rev-vdW-DF2 run on decomposition of *CH₃OH to *CH₃ and *OH on CO-modified Mo(110) (CO coverage 7.1 nm⁻²), slab cell with a surface area of 1.12 nm² (remark: this method missed its lab check on clean surfaces' barriers; a lower path, on which other bonds change too, may exist; any barrier to entering the layer is left out) finished: energy of the transition state relative to the gas-phase reactant = 0.08 eV